DFT results

formula	symmetry	system	method	remark	result	measured
Sr$_{2}$CuOsO$_{6}$	I4/m, #87	-	r2SCAN meta-GGA	-	maximum atom-resolved spin moment 0.828 μB	-
β-Mn$_{3}$Al$_{9}$Si	-	-	PBEsol+SOC	doubtful: the moment doesn't fit the electron count, so bands are partly filled on this k-mesh	maximum atom-resolved spin moment 1.160 μB; maximum absolute local orbital moment 0.014 μB	-
Hf$_{2}$VS$_{3}$Se$_{3}$	Cm, #8	2D slab, 2 layers	HSE12s	-	maximum atom-resolved spin moment 1.847 μB	-
NdTlS$_{2}$(11-20)	R-3m, #166	4.1 Å film	DFT (PBEsol)	-	maximum atom-resolved spin moment 3.016 μB	-
LiCrS2	C2/m	-	rMS-RPBEl	-	maximum atom-resolved spin moment 2.821 μB	LiCrS2 (phase not stated): ordered moment 2.26 μB (for Cr, 4.2 K)
Sc2V2O7	C2/m	-	OFR2	-	maximum atom-resolved spin moment 0.985 μB	-
CoCrS$_{2}$Br$_{2}$	P2$_{1}$/m, #11	-	HSE03	-	maximum atom-resolved spin moment 3.093 μB	-
Mn$_{2}$Cr$_{3}$GaS$_{8}$	R-3m, #166	-	r2SCAN+rVV10	-	maximum atom-resolved spin moment 4.238 μB	-
Na$_{2}$CoSnO$_{4}$	P2/m, #10	-	SCAN+rVV10	-	maximum atom-resolved spin moment 2.666 μB	-
Li$_{3}$UO$_{4}$(100)	I4/mmm, #139	8.9 Å film	r2SCAN meta-GGA	-	maximum atom-resolved spin moment 1.108 μB	-
CuAuF$_{5}$	C2/c, #15	-	r2SCAN+rVV10	-	maximum atom-resolved spin moment 0.772 μB	-
VSe2	-	sheet	r2SCAN meta-GGA	-	maximum atom-resolved spin moment 1.096 μB	-